Computed values

r2SCAN run on Zr9Ni11 (I4/m, No. 87) finished: imaginary dielectric function ε_2 (interband only) at 0.5 eV = 92, imaginary dielectric function ε_2 (interband only) at 0.75 eV = 56, imaginary dielectric function ε_2 (interband only) at 1 eV = 39, imaginary dielectric function ε_2 (interband only) at 1.25 eV = 28, imaginary dielectric function ε_2 (interband only) at 1.5 eV = 23, imaginary dielectric function ε_2 (interband only) at 2 eV = 20